Calculated properties

VMoN2 (P-6m2), (11-20) surface, 8.5 Å film | PBE | work function 4.28 eV